DFT results

Calculations on YAlWS6 (space group P312) with PET-MAD-S 1.6 (machine-learned potential) yield a K0 of 79 GPa.
Calculations on NaTlS (space group P4/nmm) (on the lattice of AgTlS) with DD-RSH-CAM yield a calculated energy gap of 2.05 eV.
With r2SCAN meta-GGA, we obtain for tetragonal YC2 (space group I4/mmm) (+1% uniaxial strain along [110]) an average strain perpendicular to the loading direction of -0.127 %.
With DD-r2SCANH, we obtain for Ba2HFI2 (space group P-4m2) (+1.6% uniaxial strain along [110], other dimensions held) a calculated direct band gap of 5.668 eV.
Calculations on Sc6PtAuIn4 (space group I4/mmm) with PET-MAD-S 1.6 (machine-learned potential) yield a K0 of 69 GPa.
Calculations on HgPbS2 (space group P-4m2) with PET-OMAD-S (machine-learned potential) yield a cell volume per atom of 29.7 Å³/atom.
With r2SCAN+SOC, we obtain for InGa3P2Sb2 (space group Pm) (-1.5% uniaxial strain along [100]) a calculated energy gap of 0.00 eV.
With DFT (PBEsol), we obtain for BaAuSn (space group P63/mmc) a min. optical phonon freq. at Γ (imag. as negative) of 40.01 cm⁻¹, a phonon-limited in-plane resistivity ρab at 300 K of 73.60 μΩ cm, a phonon-induced electrical resistivity in the c direction at 300 K of 360.4 μΩ cm, a λep of 0.963 and a 300 K electron mean free path of 1.818 nm.
With r2SCAN meta-GGA, we obtain for TiSn2 (space group I4/mcm) a cell volume per atom of 23.0 Å³/atom.
Calculations on MgZrRuAu (space group P4mm) with r2SCAN meta-GGA yield an ab-plane ρ × λ of 17.64 10⁻¹⁶ Ω m² and a product of resistivity and electron mean free path along the c direction of 8.814 10⁻¹⁶ Ω m².
Calculations on Sc4Al3N7 (space group R3m) with r2SCAN meta-GGA yield a calculated direct band gap of 1.796 eV.
With rev-vdW-DF2, we obtain for In2GaAlAs4 (space group R3m) (remark: doubtful: it includes the strain energy of another functional's geometry) a formation energy from the elements of -0.27 eV per atom.